r2SCAN on r2SCAN+rVV10 geometries run on isolated slab with 6 metal-atom layers built from bulk antipolar Pbca HfO₂ in the (100) orientation, hkl in the 10.0 × 5.2 × 5.0 Å cell setting, 1 HCl/26 Å² adsorbed on each face (remark: not checked against measurements; sensitive to the arrangement of H) finished: absolute electrostatic potential energy difference between the vacuum regions on either side of the slab = 0.00 eV